* Na3ClF2 in P-3m1: hybrid DFT (HSE06) calculated min. direct gap 5.361 eV